{"formula": "CFN", "sg": "I4mm", "xc": "PET-MAD-S 1.6+D3(BJ) (machine-learned potential)", "lowest optical phonon frequency at Γ (imaginary shown as negative) [cm-1]": 125.9}
{"formula": "PdNi7", "sg": "P-6m2", "xc": "EAM (force field)", "lowest optical phonon frequency at Γ (imaginary shown as negative) [cm-1]": 114.2}
{"formula": "B2PAs", "sg": "P3m1", "case": "+1.2% biaxial strain in the (0001) plane", "xc": "DFT (PBEsol)", "lowest optical phonon frequency at Γ (imaginary shown as negative) [cm-1]": 168.4, "average high-frequency dielectric constant": 9.522, "n_avg (long-wavelength limit, mean over directions)": 3.086, "birefringence (n_e − n_o)": 0.083}
{"formula": "CrFe3Te4", "sg": "P-43m", "xc": "MACE-MPA-0 (machine-learned potential)", "lowest optical phonon frequency at Γ (imaginary shown as negative) [cm-1]": 49.30}
{"formula": "Y2ScInN", "sg": "P4/mmm", "xc": "PET-OMat-S (machine-learned potential)", "lowest optical phonon frequency at Γ (imaginary shown as negative) [cm-1]": 109.6}
{"formula": "TiV5C4", "sg": "P4/m", "xc": "DFT (PBEsol)", "lowest optical phonon frequency at Γ (imaginary shown as negative) [cm-1]": 217.2}
{"formula": "IrSnS4", "sg": "P2/m", "xc": "HSE06+D3(BJ)", "lowest optical phonon frequency at Γ (imaginary shown as negative) [cm-1]": 100.9}
{"formula": "Ti3MnFe2", "sg": "P4/mmm", "xc": "PET-OMat-S (machine-learned potential)", "lowest optical phonon frequency at Γ (imaginary shown as negative) [cm-1]": 112.8}